Simulation summary

[r2SCAN ΔSCF on r2SCAN+rVV10 geometries] hydroxylated monoclinic HfO2(-111), with 2.3 terminal OH and 2.3 bridging OH per nm², C atom (in C11H19O2; bonded to O and 2 C; one of 2 alike) of reacted 2,2,6,6-tetramethyl-3,5-heptanedione (enol) (split into C11H19O2 (on Hf) and H (on O)), coverage 0.57 per nm² (remark: its lab check passed, but had no case like this; other products may be lower): C 1s core-level binding energy (CLBE, from the surface's pre-adsorption vacuum level, aligned to one measured peak) = 291.91 eV